DFT results

Compound & Space group & System & Functional & Remark & Result \\
\hline
HfZrO4 & Pc & Ta on Hf's site, an ordered alloy, in its lowest form at each charge & HSE & the supercell may bias an open shell's anisotropy; not checked against measurements & thermodynamic transition level ε(+1/0) relative to the valence band maximum at a hydrostatic volumetric strain of -1.5% 4.708 eV; thermodynamic transition level ε(+1/0) relative to the valence band maximum at a hydrostatic volumetric strain of +1.5% 4.641 eV; CTL (+1/0) referenced to the valence band edge, -2% in-plane biaxial strain on (001) 4.699 eV; CTL (+1/0) referenced to the valence band edge, +2% in-plane biaxial strain on (001) 4.674 eV; Fermi level above E$_{V}$ at which the stable charge state changes between +1 and 0, at -1% strain under uniaxial stress along [100] 4.638 eV; Fermi level above E$_{V}$ at which the stable charge state changes between +1 and 0, at +1% strain under uniaxial stress along [100] 4.700 eV \\
A-La$_{2}$O$_{3}$ & - & defect pair of an Al substitutional on La and an O interstitial, most favourable atomic arrangement for each defect charge & HSE & the pair may not be bound; not checked against measurements & thermodynamic transition level ε(0/-2) relative to the valence band maximum at a hydrostatic volumetric strain of -1.5% 2.048 eV; thermodynamic transition level ε(0/-2) relative to the valence band maximum at a hydrostatic volumetric strain of +1.5% 1.953 eV; CTL (0/-2) referenced to the valence band edge, -2% in-plane biaxial strain on (001) 2.087 eV; CTL (0/-2) referenced to the valence band edge, +2% in-plane biaxial strain on (001) 1.828 eV; ε(0/-2) − E$_{VBM}$ for the lowest-energy orientation under [100] uniaxial stress at -1% strain 1.989 eV; ε(0/-2) − E$_{VBM}$ for the lowest-energy orientation under [100] uniaxial stress at +1% strain 1.998 eV \\
zinc-blende SiGe & F-43m & P on Ge's site next to Sb on Si's site, an ordered alloy, in its lowest form at each charge & HSE & not checked against measurements & thermodynamic transition level ε(+1/0) relative to the valence band maximum at a hydrostatic volumetric strain of -1.5% 0.577 eV; thermodynamic transition level ε(+1/0) relative to the valence band maximum at a hydrostatic volumetric strain of +1.5% 0.597 eV; (+1/0) transition level above the valence band maximum under -2% biaxial (001) in-plane strain, for the lowest-energy orientation 0.475 eV; (+1/0) transition level above the valence band maximum under +2% biaxial (001) in-plane strain, for the lowest-energy orientation 0.435 eV; ε(+1/0) − E$_{VBM}$ for the lowest-energy orientation under [110] uniaxial stress at -1% strain 0.505 eV; ε(+1/0) − E$_{VBM}$ for the lowest-energy orientation under [110] uniaxial stress at +1% strain 0.548 eV \\
beta-Si3N4 & P63/m & Sb on N's site, in its lowest form at each charge & HSE & its two charges lie on unlike sites or axes; not checked against measurements & thermodynamic transition level ε(+2/0) relative to the valence band maximum at a hydrostatic volumetric strain of -1.5% 1.848 eV; thermodynamic transition level ε(+2/0) relative to the valence band maximum at a hydrostatic volumetric strain of +1.5% 1.963 eV; CTL (+2/0) referenced to the valence band edge, -2% in-plane biaxial strain on (001) 1.439 eV; CTL (+2/0) referenced to the valence band edge, +2% in-plane biaxial strain on (001) 2.390 eV; ε(+2/0) − E$_{VBM}$ for the lowest-energy orientation under [100] uniaxial stress at -1% strain 1.734 eV; ε(+2/0) − E$_{VBM}$ for the lowest-energy orientation under [100] uniaxial stress at +1% strain 1.889 eV \\